Experiment gives Ag0.5Au0.5 (alloy, Fm-3m) a formation enthalpy of -0.95 kcal/mol (solid solution). With HSE06, we obtain for AgAu (space group P4/nmm) (remark: doubtful: it includes the strain energy of another functional's geometry) a heat of formation of 0.0 eV atom⁻¹.
Calculations on ordered Ba0.5Ca0.5ZnSn (space group P-3m1) with PBEsol (remark: doubtful: it relaxed to a cell whose proportions differ from the given one's by over 8%) yield a lowest zone-centre optic mode frequency (negative when imaginary) of 21.53 1/cm.
With PBEsol+DMFT, we obtain for intermetallic LiRuPdIn (space group F-43m) a largest paramagnetic-state d-shell local moment at long times of 0.383 μB, a largest instantaneous d-shell moment m_inst of 1.515 μB and a quasiparticle mass enhancement 1/Z of 1.389.
With LDA, we obtain for ordered In0.5Al0.5P0.25As0.75 (space group P3m1) a calculated bandgap of 0.5 eV.
With r2SCAN, we obtain for full-Heusler Ba2AuSb (biaxial ε_∥ = +4.5%, (001) plane) a volume per atom of 38 Å³/atom.
With PET-OMAD-S (machine-learned potential), we obtain for CuYIn (space group P63/mmc) a volume per atom of 21 Å³/atom.
With LDA, we obtain for ZrMoS4 (zirconium molybdenum sulfide) (space group Pm) (biaxial ε_∥ = +3%, (001) plane) a density of electronic states g(E) within roughly 0.2 eV on either side of the Fermi level of 0.706 states/eV per atom, a ΔE vs. the undeformed cell of 21.92 meV/atom and an average of the two in-plane principal stresses (tension taken as positive) of 6.082 GPa.
With PBEsol, we obtain for Hf2CrN (hafnium chromium nitride) (space group P-3m1) a heat of formation of -0.7 eV atom⁻¹.
Calculations on intermetallic Li5AgCu4 (space group Cmmm) with MS-B86bl yield a density of electronic states g(E) within roughly 0.2 eV on either side of the Fermi level of 0.315 states/eV per atom.
With r2SCAN, we obtain for BeSnP2 (beryllium tin phosphide) (space group I-42d) a bulk modulus B of 79 GPa.
Calculations on CrNb2CN2 (space group Immm) (-3% biaxial strain in the (010) plane) with PBEsol+SOC yield a net magnetization of 0.0 μB per atom.
With r2SCAN, we obtain for Ba9Te2Se (space group C2/m) a density of electronic states g(E) within roughly 0.4 eV on either side of the Fermi level of 1.225 states/eV per atom, an arithmetic mean of the Voigt and Reuss shear moduli of 4.55 GPa, a Young's modulus (Voigt–Reuss–Hill average) of 12.21 GPa, a maximum zone-centre vibrational frequency of the computational cell of 110.3 1/cm, an excess enthalpy over a mechanical mixture of R-3m Ba3Se and R-3m Ba3Te of 3.887 meV/atom and an isotropic Poisson ratio (VRH) of 0.342.